First-principles data

We ran HSE06+D3(BJ) on Pt₃SeS₃Te₂ [P3m1] (P3m1 ordering, 17% unlike pairs) (remark: doubtful: it includes the strain energy of another functional's geometry) and found that its energy relative to the P3m1 order with 33% unlike pairs is -0.168 meV/atom.
When the iron cobalt ruthenium germanide FeCoRuGe [P3m1] (P3m1 ordering, 67% unlike pairs) is calculated with HISS (remark: doubtful: it includes the strain energy of another functional's geometry), the energy relative to the P3m1 order with 33% unlike pairs is -8.253 meV/atom.
When Ga3PAsSb [P3m1] (P3m1 order with 17% unlike pairs) is calculated with DFT (PBEsol), the energy relative to the P3m1 order with 33% unlike pairs is -1.672 meV/atom.
When LiGeBiSe3 [Pm] is calculated with PET-MAD-S 1.6 (machine-learned potential), the energy relative to the P3m1 order with 33% unlike pairs is 20.86 meV/atom.
When Zr3S2Se2Te2 [P-3m1] (P-3m1 order with 17% unlike pairs) is calculated with HSE06+D3(BJ) (remark: doubtful: it includes the strain energy of another functional's geometry), the energy relative to the P3m1 order with 33% unlike pairs is 1.524 meV/atom.